Calculated properties

Ta-Zn-Ga compound TaZnGa (space group Amm2) by r²SCAN → unscreened Drude plasma energy 2.91 eV, minimum unscreened plasma energy over polarizations 2.64 eV, position of the lowest plasmon resonance 17.03 eV, opaque-surface solar absorptance α_sol 45 %, visible light transmission (VLT) through a 10 nm film 20 %, width of the hyperbolic region 0.00 eV
Zr4Fe2Al5 (space group P2/m) by r²SCAN → Fermi-level DOS projected onto Zr 4d orbitals (per eV per Zr atom) 0.67, Fermi-level DOS projected onto Fe 3d orbitals (per eV per Fe atom) 0.50, Fermi-level DOS projected onto Al 3p orbitals (per eV per Al atom) 0.25
Ba2MgPt (space group R3m) by r2SCAN+rVV10 → occupation n_5p per Ba atom 6.0, normalized first moment of the occupied Ba 5p projected density of states about EF -14.41 eV, occupation n_5d per Pt atom 9.5, normalized first moment of the occupied Pt 5d projected density of states about EF -3.06 eV
AcPuO4(OH)2 (space group P-1) by r2SCAN+U → occupation n_6d per Ac atom 0.9, DOS-weighted average of E − E_VBM over occupied Ac 6d states -2.46 eV, occupation n_5f per Ac atom 0.3, DOS-weighted average of E − E_VBM over occupied Ac 5f states -1.85 eV, occupation n_6d per Pu atom 1.6, DOS-weighted average of E − E_VBM over occupied Pu 6d states -3.22 eV